Calculated properties

LDA predicts that a perovskite cell of 8 BaTiO₃ units with co-substitution of 1 Ba by Bi and 1 Ti by Sc (single quasirandom configuration, fully relaxed at zero pressure) (remark: not checked against measurements) has a formation energy relative to 0.875 perovskite BaTiO₃ + 0.125 perovskite BiScO₃ of 32.3 meV per formula unit.